Formula, Space group, Theory, Energy of mixing from Ir3Co4 and Rh3Co4 in the Imm2 structure [meV/atom]
IrRh2Co4, Imm2, MACE-MPA-0 (machine-learned potential), -2.748